Calculations on a free-standing [100] NW (diameter 0.64 nm) of palladium silicide (PdSi) in Pnma, no. 62 (12-atom Pd₆Si₆ repeat unit) with PBEsol on rescaled r²SCAN geometries (remark: this method missed its lab check on elements' work functions; counted from a Fermi level inside its gap) yield a work function of 4.79 eV.
Calculations on bare NbN(100) following hydrogen adsorption, 15.5 × 10¹⁴ cm⁻² H added (surface area of 0.78 nm² per cell) with rev-vdW-DF2//r²SCAN+rVV10 (remark: a rebuilt layer, which a real surface needn't reach) yield a work function of 3.33 eV and a change in work function from the unmodified surface of -0.22 eV.
Calculations on a free-standing [100] NW (diameter 0.78 nm) of titanium silicide (TiSi₂) in Cmcm, no. 63 (12-atom Ti₄Si₈ repeat unit) with RPBE on rescaled r²SCAN geometries (remark: this method missed its lab check on elements' work functions) yield a work function of 4.01 eV.
Calculations on an adlayer of C2H5 on Al/Cu-terminated η2-CuAl(001) (axes b < c < a) (1.23 nm² cell) with rev-vdW-DF2 (remark: the surface itself rearranges; at best metastable in rev-vdW-DF2; a forced packing, past saturation; may be far too high, as forms that rebuild the surface were set aside) yield a work function (9.7 per nm²) of 4.21 eV and a mean Bader charge per adsorbate (9.7 per nm²) of -0.61 e.
With PBEsol on rescaled r²SCAN geometries, we obtain for a free-standing 1.09 nm thick (110) film of Ru2Al3 in I4/mmm (5 atomic layers) (remark: this method missed its lab check on elements' work functions) a work function of 4.67 eV.
Calculations on O adsorbed on clean Nb(110), coverage 9.8 nm⁻² (surface area of 0.92 nm² per cell) with rev-vdW-DF2//r²SCAN+rVV10 (remark: r2SCAN+rVV10 missed its lab check on level shifts) yield a work function of 4.88 eV and a change in work function from the unmodified surface of 0.16 eV.
Calculations on a freestanding 1.1 nm (0001) film of niobium silicide (NbSi₂) in P6₂22, no. 180 (5-layer slab) with PBEsol on rescaled r²SCAN geometries (remark: this method missed its lab check on elements' work functions) yield a work function of 4.13 eV.
Calculations on H adsorbed on clean Ag(111), coverage 13.9 nm⁻² (surface area of 0.86 nm² per cell) with RPBE//r²SCAN+rVV10 (remark: r2SCAN+rVV10 missed its lab check on level shifts) yield a work function of 4.71 eV and a change in work function from the unmodified surface of 0.45 eV.
Calculations on S adsorbed on clean Ir(100), coverage 0.9 nm⁻² (surface area of 1.18 nm² per cell) with rev-vdW-DF2//r²SCAN+rVV10 (remark: r2SCAN+rVV10 missed its lab check on level shifts) yield a work function of 5.70 eV and a change in work function from the unmodified surface of -0.10 eV.
Calculations on a freestanding 1.3 nm (110) film of Al-Sc compound Al₃Sc in Pm-3m, no. 221 (ordered array of 4.2 chlorine adatoms per nm² on the upper face of 9 atomic layers ending in aluminum on both sides) with PBEsol on rescaled r²SCAN geometries (remark: this method missed its lab check on elements' work functions) yield a work function (mean of the top and bottom faces) of 4.22 eV.
With rev-vdW-DF2//r²SCAN+rVV10, we obtain for initially bare CoSi2(111), ending in a Si-Co-Si trilayer, after adsorbing 24.6 O per nm² (1.10 nm² cell) (remark: a rebuilt layer, which a real surface needn't reach; the slab may be too thin) a work function of 5.38 eV and a change in work function from the unmodified surface of 0.08 eV.
With PBEsol on rescaled r²SCAN geometries, we obtain for a free-standing [10-10] NW (diameter 0.97 nm) of tantalum silicide (TaSi₂) in P6₂22, no. 180 (42-atom Ta₁₄Si₂₈ repeat unit) (remark: this method missed its lab check on elements' work functions; partly reconstructed from the ideal cut) a work function of 4.41 eV.
Calculations on a free-standing [010] NW (diameter 2.04 nm) of nickel silicide (NiSi) in Pnma, no. 62 (92-atom Ni₄₆Si₄₆ repeat unit) with DFT-r2SCAN (remark: this method missed its lab check on elements' work functions) yield a work function of 4.74 eV.
Calculations on a freestanding 1.37 nm (112) film of Al-Ti compound Al₃Ti in I4/mmm, no. 139 (D022-type, 6 atomic planes) with RPBE on rescaled r²SCAN geometries (remark: this method missed its lab check on elements' work functions) yield a work function of 3.98 eV.
Calculations on a free-standing [100] NW (diameter 0.44 nm) of hafnium nitride (HfN) in Fm-3m, no. 225 (6-atom Hf₃N₃ repeat unit) with DFT-r2SCAN (remark: this method missed its lab check on elements' work functions; magnetic here, unlike the bulk, perhaps spuriously) yield a work function of 2.59 eV.
With r²SCAN+rVV10, we obtain for initially bare Al(100), after adsorbing 6.3 I per nm² (1.27 nm² cell) (remark: a rebuilt layer, which a real surface needn't reach; this method missed its lab check on level shifts) a work function of 5.23 eV and a change in work function from the unmodified surface of 0.81 eV.
With DFT-r2SCAN, we obtain for a free-standing 0.21 nm thick (110) film of OsSi in Pm-3m (1 atomic layer) (remark: this method missed its lab check on elements' work functions; magnetic here, unlike the bulk, perhaps spuriously) a work function of 4.79 eV.
Calculations on an adsorbate layer of CN on NiAl(100) with Al termination (in-plane cell area 1.0 nm²) with rev-vdW-DF2 yield a work function (1.0 per nm²) of 4.33 eV, a mean Bader charge per adsorbate (1.0 per nm²) of -2.53 e, a work function (3.0 per nm²) of 4.69 eV, a mean Bader charge per adsorbate (3.0 per nm²) of -2.47 e, a work function (4.0 per nm²) of 4.93 eV and a mean Bader charge per adsorbate (4.0 per nm²) of -1.82 e.
Calculations on initially bare Pd(111), after adsorbing 7.6 Br per nm² (0.79 nm² cell) with RPBE//r²SCAN+rVV10 (remark: a rebuilt layer, which a real surface needn't reach; its electronic state is in doubt; r2SCAN+rVV10 missed its lab check on level shifts; r2SCAN+rVV10's magnetism here may be an artefact) yield a work function of 5.18 eV and a change in work function from the unmodified surface of 0.15 eV.
Calculations on a free-standing [2-1-10] NW (diameter 0.85 nm) of Al-Ir compound Al₃Ir in P6₃/mmc, no. 194 (16-atom Al₁₂Ir₄ repeat unit) with RPBE on rescaled r²SCAN geometries (remark: this method missed its lab check on elements' work functions; partly reconstructed from the ideal cut) yield a work function of 3.95 eV.
With PBEsol on rescaled r²SCAN geometries, we obtain for a freestanding 1.24 nm (111) film of nickel silicide (NiSi₂) in Fm-3m, no. 225 (slab of 12 atomic layers cleaved to leave Si 0.78 Å above the underlying Ni plane on each face, upper face carrying an ordered array of 8 N adatoms per nm²) (remark: this method missed its lab check on elements' work functions) a work function (mean of the top and bottom faces) of 5.53 eV.
Calculations on a free-standing [110] NW (diameter 0.87 nm) of molybdenum silicide (Mo₃Si) in Pm-3n, no. 223 (28-atom Mo₂₁Si₇ repeat unit) with RPBE on rescaled r²SCAN geometries (remark: this method missed its lab check on elements' work functions) yield a work function of 3.64 eV.
With RPBE//r²SCAN+rVV10, we obtain for N adsorbed on clean W(110), coverage 1.2 nm⁻² (surface area of 0.85 nm² per cell) (remark: r2SCAN+rVV10 missed its lab check on level shifts) a work function of 4.72 eV and a change in work function from the unmodified surface of 0.08 eV.
With RPBE//r²SCAN+rVV10, we obtain for H adsorbed on clean Ru(10-10), coverage 17.4 nm⁻² (surface area of 0.92 nm² per cell) (remark: r2SCAN+rVV10 missed its lab check on level shifts; r2SCAN+rVV10's magnetism here may be an artefact) a work function of 4.95 eV and a change in work function from the unmodified surface of 0.38 eV.